{"compound": "monoclinic hafnium oxide", "system": "Sn–Nb complex (SnHf–NbHf), charge 0, spin 1/2, about C1 symmetry, nucleus: Hf with 7 O at 2.03 to 2.25 Å, 3.28 Å from the atom with the most spin", "method": "PBEsol on HSE06 geometries", "Voronoi atomic spin population ρ [electrons]": 0.000}
{"compound": "4H-silicon carbide", "space_group": "P6_3mc, #186", "system": "Hg incorporated on the Si sublattice (HgSi), 4H polytype, charge +1, spin 3/2, on the hexagonal site of Si, about C3v symmetry, nucleus: Si with 4 C at 1.86 to 1.88 Å, 1.86 Å from the atom with the most spin, mean of 3 alike, the lower in isotropic coupling's size of 2 such", "method": "HSE", "Voronoi atomic spin population ρ [electrons]": 0.008, "atomic s spin population ρs (PAW sphere) [electrons]": -0.002, "p contribution to the site's PAW-sphere spin magnetisation [electrons]": -0.004, "d-projected spin magnetization within the atom's PAW sphere [electrons]": 0.009}